First-principles data

We ran r2SCAN+rVV10 on aniline adsorbed on α-cristobalite SiO2(101) with 4.9 NH2 per nm² (1.63 nm² cell) (remark: the slab has a lower form; the surface is metastable, as it has a lower form) and found that its d(H_ads–O_surf), shortest is 2.18 Å, its d(N_ads–H_surf), shortest is 2.35 Å, its d(H_ads–N_surf), shortest is 2.37 Å and its Bader net charge of the adsorbate is 0.00 e.